Computed values

ordered Si0.5Ge0.5S (space group Cm) by SevenNet-l3i5 (machine-learned potential) (remark: doubtful: it includes the strain energy of another functional's geometry) => enthalpy of mixing ΔH_mix from the Cmc21 end members SiS and GeS 17.09 meV/atom
ordered Si0.25Ge0.75S (space group Cm) by HSE06+D3(BJ) => enthalpy of mixing ΔH_mix from the Cmc21 end members SiS and GeS 0.524 meV/atom